Simulation summary

When tetragonal Y8Si5C (I-4, tetragonal) ((001)-plane biaxial strain: +2.4%) is calculated with PET-OMat-S (machine-learned potential), the ΔE vs. the undeformed cell is 12.98 meV/atom and the mean in-plane normal stress in the tension-positive convention is 3.519 GPa. We ran PET-OMAD-S (machine-learned potential) on orthorhombic Mo2Ru2CoIrSi6 (Fmm2, orthorhombic) ([010]–[001] shear strain: +2.4%) and found that its ΔE vs. the undeformed cell is 1.249 meV/atom and its shear stress component is 1.141 GPa. When C49 titanium disilicide ((100)-plane biaxial strain: +2%) is calculated with SevenNet-0 (machine-learned potential), the ΔE vs. the undeformed cell is 5.217 meV/atom and the mean in-plane normal stress in the tension-positive convention is 2.744 GPa. We ran r2SCAN on BeO (P42/mnm) (+1% uniaxial strain along [110]) and found that its ΔE vs. the undeformed cell is 0.793 meV/atom and its σ_uniaxial (tensile > 0) is 3.578 GPa.